{"compound": "ordered Ba0.8Ca0.2Te", "space_group": "R-3m", "method": "MACE-MPA-0 (machine-learned potential)", "bulk modulus B_0 [GPa]": 31}
{"compound": "α-silver aluminum oxide", "system": "under 12 GPa pressure", "method": "DFT-PBEsol", "bulk modulus B_0 [GPa]": 224}
{"compound": "Ba3Ca3BiSb2H3", "space_group": "R32", "method": "SevenNet-0 (machine-learned potential)", "bulk modulus B_0 [GPa]": 26}
{"compound": "ordered Hg0.6Zn0.4Te", "space_group": "R3m", "method": "DFT-PBEsol", "bulk modulus B_0 [GPa]": 44}
{"compound": "CrMo2Pt6Zn3", "space_group": "Cmmm", "method": "SevenNet-l3i5 (machine-learned potential)", "remark": "not the ground state", "bulk modulus B_0 [GPa]": 162}
{"compound": "Mg4STe2Se", "space_group": "Pm", "method": "DFT-PBEsol", "bulk modulus B_0 [GPa]": 42}
{"compound": "LiCaRuGa3", "space_group": "R3m", "method": "DFT-PBEsol", "bulk modulus B_0 [GPa]": 85}
{"compound": "Sc4RuCo", "space_group": "I422", "method": "hybrid DFT (HSE06)", "bulk modulus B_0 [GPa]": 97}